[optB86b-vdW] hexagonal CrSi2, substitutional Bi impurity at the Si site, 1 in 18: net μ_spin per cell = 0.937 μB, largest atomic spin magnetic moment = 0.197 μB
[rVV10] FeCl4 (#65), neutral Cl vacancy (2-fold site), 40-atom cell (remark: doubtful): net μ_spin per cell = 0.000 μB, largest atomic spin magnetic moment = 2.860 μB
[LDA] wurtzite-stannite MgCu2SiS4, substitutional Re impurity at the Cu site, 1 in 8: net μ_spin per cell = 2 μB
[r²SCAN-L] Ba2V3O9 (P21), Rh substituting for V (site 2 of 3), 1 in 6: net μ_spin per cell = 2 μB, largest atomic spin magnetic moment = 0.882 μB
[LDA] InGaN2 (Cc), neutral In vacancy (site 1 of 2), 32-atom cell: net μ_spin per cell = 2.957 μB, largest atomic spin magnetic moment = 0.601 μB
[HSE] 6H-BaFeO3 (P63/mmc), neutral O interstitial, 30-atom cell (remark: doubtful: the cells may be in different spin or electronic states, so their differences needn't come from the stated change): net μ_spin per cell = 20.03 μB, largest atomic spin magnetic moment = 4.028 μB
[r²SCAN] Sc2In3Ga3N8 (#8), neutral Ga vacancy (site 1 of 3), 32-atom cell (remark: doubtful: the cell, or its vacuum, may be too small for this result): net μ_spin per cell = 1 μB, largest atomic spin magnetic moment = 0.275 μB
[HSE] Sc6InAlN8 (#111), neutral Sc vacancy (site 2 of 3), 32-atom cell (remark: doubtful): net μ_spin per cell = 0.500 μB, largest atomic spin magnetic moment = 0.074 μB